First-principles data

vacuum-separated ZrO2 (001) slab containing 6 cation planes and constructed from the antipolar orthorhombic structure (space group Pbca), Miller indices referred to a 10.1 × 5.3 × 5.1 Å cell, 2 H2O adsorbed per 53 Å² surface cell on each side by r2SCAN+rVV10 (remark: not checked against measurements) -> interlayer spacing between cation layers 1 and 2 (numbered from the surface, averaged over both faces) 2.481 Å, interlayer spacing between cation layers 2 and 3 (numbered from the surface, averaged over both faces) 2.541 Å, interlayer spacing between cation layers 3 and 4 (numbered from the surface, averaged over both faces) 2.536 Å
scandium monosilicide in Cmcm, No. 63, off-center substitutional O at the Si site by LAK + defect scattering theory (remark: not checked against measurements; another form has nearly the same energy) -> direction-averaged residual resistivity per atomic percent in the dilute limit 48.4 μΩ cm per at.%
the reaction cyclo[C(C(CH)(CH2))CCHC(CH2)CHCH]* → cyclo[C(C(C)(CH2))CCHC(CH2)CHCH]* + H* on Ru(10-15) by r2SCAN+rVV10//rev-vdW-DF2 (remark: not checked against measurements) -> energy change of the surface reaction, each species adsorbed on its own -0.20 eV
the transition state of the gas-phase abstraction Ru(dmbd)(CO)3 + H → Ru(CH3C(CH2)C(CH2)CH2)(CO)3 + H2, doublet path; dmbd: 2,3-dimethylbutadiene by ωB97X-D3(BJ) -> magnitude of the imaginary wavenumber 1447 cm^-1, Hirshfeld group charge Q of the atoms originating from the first reactant 0.01 e, net spin population on the first reactant fragment 0.58
amorphous InGaZnO4, O vacancy (charge +1; the missing O was bonded to 3 In and 1 Ga; nearest metals In at 2.0 Å, In at 2.1 Å, In at 2.4 Å, Ga at 2.4 Å and Ga at 2.9 Å) by LAK on r2SCAN geometries (remark: not checked against measurements; a learned potential made the glass; this form is never the stable one in HSE06) -> second-moment width √M_2 of the full In, Ga and H ESR hyperfine envelope 470.8 mT, square root of the second central moment of the full EPR spectrum due to In, Ga and H hyperfine interactions without the nucleus contributing most 33.1 mT, spin participation ratio (as a fraction of a cell of about 170 atoms) 0.039
monoclinic-phase HfO2(-111) without adsorbates, one impact of a neutral 25 eV Ar atom, normally incident, aimed 0.80 Å from O at depth 1.2 Å and 1.59 Å from Hf at depth 1.2 Å, substrate temperature 0 K, depths relative to the highest substrate atom, negative above it by r2SCAN molecular dynamics (remark: one trajectory, not a mean) -> kinetic energy of the impinging particle at a simulation time of 36.4 fs 3.02 eV, kinetic energy of the impinging particle at a simulation time of 52.4 fs 1.93 eV, kinetic energy of the impinging particle at a simulation time of 101 fs 3.04 eV, kinetic energy of the impinging particle at a simulation time of 131 fs 3.52 eV, kinetic energy of the impinging particle at a simulation time of 146 fs 3.49 eV, kinetic energy of the impinging particle at a simulation time of 176 fs 3.45 eV
alpha-Al2O3 in R-3c, C on Al's site next to Ge on Al's site, charge +2, C3 symmetry, local vibrational mode: the 2nd highest of 2, mostly of atoms other than the defect's C by HSE06 at r2SCAN's lattice (remark: its lab check passed, but had no case like this) -> harmonic vibrational frequency 1074 cm^-1
F-precovered Mo(110) (10.7 F per nm²) with adsorbed CH2CH2OH, 1.12 nm² of surface per periodic cell by optB88-vdW//rev-vdW-DF2 (remark: the same calculation in rev-vdW-DF2 missed its lab check on clean surfaces; the layer has a lower arrangement that the search missed) -> reaction energy to form it from the gases CH4, H2O and H2 0.86 eV, adsorption energy difference from the bare surface (positive if weaker) -0.03 eV